First-principles data

Calculations on As4GeSn2 (C2/m, monoclinic) (spin polarisation off) with r²SCAN+rVV10 yield a volumetric mass density of 5.45 g/cm³ and a cohesive energy E_c of 3.37 eV atom⁻¹.